First-principles data

Within detailed balance with unit sticking on rev-vdW-DF2, Si-terminated hexagonal MoSi2(10-11) with adsorbed SiBr4 (remark: this method missed its lab check on binding energies) is found to have a log10 of the desorption rate constant in s⁻¹ (200 °C) of 11.6, a log10 of the desorption rate constant in s⁻¹ (300 °C) of 12.4 and a log10 of the desorption rate constant in s⁻¹ (400 °C) of 12.9. Within detailed balance with unit sticking on optB88-vdW//rev-vdW-DF2, AlHBr2* on Mo(110) (remark: the same calculation in rev-vdW-DF2 missed its lab check on binding energies; some starts fell apart, so it may be short-lived) is found to have a log10 of the desorption rate constant in s⁻¹ (200 °C) of -12.8, a log10 of the desorption rate constant in s⁻¹ (300 °C) of -7.7 and a log10 of the desorption rate constant in s⁻¹ (400 °C) of -4.1.